* monoclinic ZrO2 (P21/c), C on O's site next to Sc on Zr's site, charge 0, spin 1/2, on the O site with 3 Zr at a mean 2.09 Å, about C1 symmetry, nucleus: Zr with 6 O at 2.04 to 2.34 Å and 1 C at 2.41 Å, 2.41 Å from the atom with the most spin: PBEsol on HSE06 geometries (remark: this charge is never the stable one) quadrupole coupling eQVzz/h of ⁹¹Zr -29.5 MHz, net spin on the atom (in its Voronoi cell) 0.053 electrons